First-principles data

Crystal & Symmetry & Functional & Remark & Result \\
\hline
Ti$_6$TaMo$_2$ & #12 & r2SCAN & - & number of 3d electrons per titanium atom in filled states 2.9; occupied Ti 3d band centre relative to E$_F$ -1.23 eV; number of 5d electrons per tantalum atom in filled states 4.0; occupied Ta 5d band centre relative to E$_F$ -1.87 eV; number of 4d electrons per molybdenum atom in filled states 5.6; occupied Mo 4d band centre relative to E$_F$ -1.80 eV \\
stannite Ag$_2$CdSnSe$_4$ & - & HSE06 & - & computed min. direct gap 0.71 eV; computed band gap including spin-orbit coupling 0.62 eV; computed spin-orbit-corrected direct band-gap energy 0.62 eV \\
K$_2$MgSn$_2$S$_6$ & #12 & r2SCAN+rVV10 shifted to the HSE06 gap & - & refractive index at 589 nm normal to the ab plane 2.25; RI at 589 nm (along b) 2.42; real part of the refractive index for E ∥ a at 589 nm 2.42 \\
CsAgZnCl$_4$ & #11 & r2SCAN+rVV10 & - & formation energy from the elements -1.51 eV per atom \\
Hf4Co3Cu & Pmm2 & r2SCAN & - & DOS at E$_F$ with SOC 0.66 per eV per atom; atomization energy per atom with SOC 5.50 eV per atom \\
Sr$_4$PI$_5$ & #12 & HSE06 & - & computed band gap E$_g$ 2.76 eV \\
Fe$_3$Au$_2$ & #139 & r2SCAN & metallic, and in good metals electrons carry most of the heat & K/G 3.72; longitudinal sound velocity 4.07 km s⁻¹; transverse acoustic velocity 1.81 km s⁻¹; v$_m$ 2.05 km s⁻¹; characteristic Debye temperature Θ 251 K; theoretical minimum κ$_L$ 0.73 W/m-K \\
MgAl2TeO6 & C2/c & r2SCAN & - & shear modulus 62.1 GPa; modulus of elasticity 157 GPa; Poisson's ratio 0.26; mass per unit volume 4.35 g/cm³; inverse volume compressibility 107 GPa; universal elastic anisotropy index 0.72 \\
InSbSe$_4$ & #10 & r2SCAN+rVV10 & - & CIE 1976 lightness 60; a* 0.00; CIE b* -5; CIE 1976 a,b chroma 5 \\
Sc5Al & P4/mmm & r2SCAN & - & unscreened plasma energy of the conduction electrons 2.28 eV; minimum unscreened plasma energy over polarizations 1.12 eV; lowest bulk plasmon energy 13.33 eV; −ε′/ε″ (633 nm) 0.09; solar energy absorption of an opaque layer 45 %; VLT (10 nm film) 32 % \\
La$_2$Pd$_4$Al$_3$Ge & #115 & r2SCAN & - & EFG V$_{zz}$ (La) 4.38 ×10²¹ V/m²; (V$_{xx}$ − V$_{yy}$)/V$_{zz}$ at the La site 0.52; absolute value of eQV_zz/h at the lanthanum nucleus 21.8 MHz; max. NQR freq. (La) 4.54 MHz; EFG V$_{zz}$ (Ge) -5.91 ×10²¹ V/m²; (V$_{xx}$ − V$_{yy}$)/V$_{zz}$ at the Ge site 0.00 \\
Pd$_2$ZnAl$_3$ & #123 & r2SCAN & - & absolute value of eQV_zz/h at the zinc nucleus 10.6 MHz; max. NQR freq. (Zn) 3.17 MHz \\
MoPd$_2$Ge$_3$ & #26 & r2SCAN & - & ε′(633 nm) 8.4; imaginary part of the dielectric constant at a wavelength of 633 nm 22 \\
Zr2Ru5ZnB2 & P4/mbm & r2SCAN & - & CIE 1976 lightness 74; a* 3; CIE b* -4; CIE 1976 a,b chroma 5 \\
MgB$_2$H$_6$ & #1 & HSE06 & - & computed min. direct gap 6.59 eV; computed band gap including spin-orbit coupling 6.55 eV \\
K$_2$LiAsO$_4$ & #12 & r2SCAN & - & average volume of potassium atoms by Bader partitioning 19.2 Å^3; average volume of lithium atoms by Bader partitioning 3.1 Å^3; average volume of arsenic atoms by Bader partitioning 7.8 Å^3; average volume of oxygen atoms by Bader partitioning 17.6 Å^3 \\
BiMn2O2(AsO4) & Pnma & r2SCAN+U & - & separation of the two highest valence bands in the VBM spin channel 0.03 eV \\
FeZrBr$_6$ & #15 & r2SCAN+U+rVV10 & - & electron effective mass m$_e$* along the a direction 3.5 m_e; effective mass of electrons along the crystallographic b axis 4.7 m_e; electron mass parallel to the c-axis 26 m_e \\
Y2Pt3AgGa4 & P-4m2 & r2SCAN & - & computed band gap including spin-orbit coupling 0.00 eV \\
Mn$_2$P$_3$O$_{10}$ & #2 & r2SCAN+U shifted to the HSE06 gap & - & computed absorption onset relative to the band gap 0.09 eV; direct absorption onset at α = 10 μm⁻¹ 2.77 eV; α$_{direct}$ at λ = 589 nm 0.00 per μm; η$_{max}$ of an ideal 0.5 μm thick solar cell (direct transitions only) 10.0 % \\
LiCm(CO$_3$)$_2$ & #15 & r2SCAN & - & Cm 6d orbital occupancy per atom 1.1; center of gravity of occupied Cm 6d states relative to the valence band edge E$_v$ -4.53 eV; Cm 5f orbital occupancy per atom 7.1; center of gravity of occupied Cm 5f states relative to the valence band edge E$_v$ -1.11 eV; number of 2p electrons per carbon atom in filled states 1.4; centre of gravity of the occupied C 2p states with respect to the top of the valence band -6.48 eV \\
Ta$_4$N$_5$ & #87 & r2SCAN & - & number of 5d electrons per tantalum atom in filled states 3.1; occupied Ta 5d band centre relative to E$_F$ -5.04 eV; number of 2p electrons per nitrogen atom in filled states 4.1; occupied N 2p band centre relative to E$_F$ -5.79 eV \\
NbFeAl & #189 & r2SCAN & - & absolute value of eQV_zz/h at the aluminum nucleus 5.54 MHz; max. NQR freq. (Al) 1.60 MHz \\
Ir$_3$Te$_4$Se$_2$ & #12 & r2SCAN & - & Im ε$_{inter}$ at ħω = 3 eV 18; Im ε$_{inter}$ at ħω = 5 eV 8.6 \\
SrAg$_2$GeSe$_2$S$_2$ & #5 & r2SCAN & - & number of 4d electrons per silver atom in filled states 9.8; centre of gravity of the occupied Ag 4d states with respect to the top of the valence band -4.39 eV; number of 4s electrons per germanium atom in filled states 1.2; centre of gravity of the occupied Ge 4s states with respect to the top of the valence band -11.15 eV; number of 4p electrons per germanium atom in filled states 2.2; number of 4p electrons per selenium atom in filled states 4.8 \\
YScSe3 & R3 & r2SCAN+rVV10 shifted to the HSE06 gap & - & n$_o$(589 nm) 2.93; n (E ∥ c, λ = 589 nm) 3.02 \\
K3CaIrO6 & R-3c & r2SCAN & - & average QTAIM charge of K 0.85 e; average QTAIM charge of Ca 1.55 e; average QTAIM charge of Ir 2.34 e; average QTAIM charge of O -1.08 e \\
Mg$_{30}$SnVO$_{32}$ & #123 & HSE06 & - & computed band gap including spin-orbit coupling 2.96 eV \\
Cs3Tb2YSe6 & C2/m & r2SCAN+rVV10 & - & formation energy from the elements -2.04 eV per atom \\
Na$_3$Sc$_2$NpSe$_6$ & #12 & r2SCAN & - & effective mass of electrons along the crystallographic b axis 0.63 m_e; conduction-band effective mass 2° off the bc-plane normal 0.75 m_e; m$_e$* (2° from [001]) 1.2 m_e \\
BaRh2Sn3 & Cmcm & r2SCAN & - & formation energy from the elements -0.57 eV per atom \\
CaCr3(P2O7)2 & P21/c & r2SCAN+U & - & V/N 11.8 Å³/atom \\